Q: What does SevenNet-0+D3(BJ) (machine-learned potential) give for CdMnS2 [R3m] (remark: not the ground state)?
A: The volume per atom is 23.1 Å^3/atom.

Task: estimate the r2SCAN result for LuInCr2O8 [P-3m1, trigonal].
Answer: formation energy per atom -2.11 eV/atom

Task: estimate the r2SCAN result for MoWO6 [P4mm] (-0.8% uniaxial strain along [110]) (remark: doubtful).
Answer: CBM effective mass 0.26 mₑ

Q: What does B3LYP give for Sr2OTe [P4/nmm, tetragonal]?
A: The calculated E_gap is 3.34 eV.